## BaSrTiSeS$_{3}$ in P2$_{1}$
r²SCAN results
m$_{e}$*: 1.59 m₀

## Rb$_{2}$ThPbS$_{4}$ in P2/m
r²SCAN+SOC results
m$_{e}$*: 0.87 m₀

## Na2HgTe2 in I4/mmm
r²SCAN+D3(BJ) results
m$_{e}$*: 0.28 m₀

## BaSrPb2Br8 in P-1
rVV10 results
remark: doubtful
m$_{e}$*: 0.55 m₀

## Ba$_{2}$Te$_{2}$SeS in P1
optB88-vdW results
remark: doubtful: the k-mesh, or the interpolation on it, may be too coarse
m$_{e}$*: 0.10 m₀

## monoclinic InK$_2$RbCl$_4$ in No. 10
LDA results
m$_{e}$*: 0.65 m₀

## Mg$_{4}$Sn$_{3}$GeSb$_{8}$ in P1
SOGGA results
m$_{e}$*: 0.06 m₀

## PdTeO$_{3}$ in P2$_{1}$/m
rVV10 results
m$_{e}$*: 0.71 m₀

## InBiSb$_{2}$Se$_{2}$Te$_{4}$ in Pm
r²SCAN+D3(BJ) results
remark: doubtful: the gap is so narrow that the bands may be inverted
m$_{e}$*: 0.23 m₀

## Cu$_{4}$Si$_{2}$S$_{4}$TeSe in Cm
PBEsol+D3 results
m$_{e}$*: 0.29 m₀

## CuAu-ordered copper gallium disulfide in P-4m2
OFR2 results
m$_{e}$*: 0.14 m₀
measured: CuGaS2 (I-42d): electron mass = 0.13 m_e (phase-shift-difference)

## Lu$_{4}$N$_{2}$S$_{2}$Se in C2/m
GGA-PBEsol results
m$_{e}$*: 0.80 m₀

## La$_{4}$Te$_{3}$SeS$_{2}$ in Pm
HSE06+D3(BJ) results
remark: doubtful
m$_{e}$*: 0.45 m₀

## YSc$_{2}$InN$_{4}$ in Pmmm
GGA-PBEsol results
m$_{e}$*: 0.27 m₀

## SrCaSn$_{2}$O$_{6}$ in Amm2
mBJ results
m$_{e}$*: 0.43 m₀

## SrCaSc$_{2}$P$_{2}$O$_{2}$ in Pm
r²SCAN results
m$_{e}$*: 1.14 m₀

## SrCaSi in P42/mmc
HLE17 results
remark: doubtful
m$_{e}$*: 0.72 m₀

## SrSn$_{4}$Se$_{5}$ in Immm
rev-vdW-DF2 results
remark: doubtful: the gap is so narrow that the bands may be inverted
m$_{e}$*: 0.14 m₀

## Mg$_{3}$SeO$_{2}$ in Cmc2$_{1}$
r²SCAN results
m$_{e}$*: 0.26 m₀

## Ga$_{2}$AlBAs$_{4}$ in R3m
HSE results
m$_{e}$*: 0.14 m₀

## Mg$_{2}$PbZnSe$_{4}$ in I-42m
LDA results
m$_{e}$*: 0.53 m₀

## Sn$_{3}$Ge$_{3}$Se$_{2}$Te$_{4}$ in Cm
rVV10 results
remark: doubtful: the cell's symmetry or starting geometry may have kept it from a lower structure
m$_{e}$*: 0.19 m₀

## Sc4Se5S in Fdd2
r²SCAN results
remark: doubtful
m$_{e}$*: 0.45 m₀

## Y2ScInN4 in Pmm2
revTPSS results
m$_{e}$*: 0.26 m₀

## Ge$_{2}$BiGaTe$_{5}$ in Cm
HSE results
m$_{e}$*: 0.14 m₀

## Cd$_{4}$Zn$_{2}$Se$_{2}$Te$_{3}$S in P1
r²SCAN results
m$_{e}$*: 0.11 m₀

## SnSc$_{4}$Se$_{7}$ in P-3m1
LDA results
m$_{e}$*: 0.87 m₀

## Li$_{3}$AgSr$_{4}$As$_{4}$ in I-42m
GGA-PBEsol results
remark: doubtful
m$_{e}$*: 0.25 m₀

## Mg$_{2}$CdZnTe$_{2}$Se$_{2}$ in Pmm2
GGA-PBEsol results
m$_{e}$*: 0.13 m₀

## Cd$_{2}$Pb$_{2}$SeTe$_{3}$ in P3m1
WC results
m$_{e}$*: 0.23 m₀

## Cs2LaBiS4 in P2/m
GGA-PBEsol results
m$_{e}$*: 0.38 m₀

## CdPbSe$_{2}$ in C2/m
r²SCAN results
m$_{e}$*: 0.26 m₀